Calculated properties

PtBa₃O (Cmcm), (011) slab | r2SCAN+rVV10 | surface formation energy: 0.5 J/m^2
hexagonal calcium hydride | HSE | theoretical smallest valence-to-conduction band separation at the same k-point: 3.44 eV